1. tetragonal AlGaAs₂(100) [zincblende (110)]/tetragonal SnO(001): r²SCAN+rVV10 work of separation 0.515 J/m², shortest distance across 2.77 Å, interface dipole 0.809 eV
2. Fm-3m Pt(111) on R-3 NiTiO3(0001): r²SCAN+rVV10 with HSE06 band edges (remark: this method failed a lab check: a barrier's change between two metals on one substrate) electron barrier 2.21 eV, hole barrier 1.96 eV
3. Fm-3m NaBr(110) on Cmme Pb2OClF(001), fit 2: r²SCAN+rVV10 work of separation 0.573 J/m², shortest distance across 2.14 Å, interface dipole -0.234 eV
4. tetragonal Nb₄O₅(100)/face-centered cubic Au(110): r²SCAN+rVV10 work of separation 2.92 J/m², shortest distance across 2.62 Å, contact potential -0.864 eV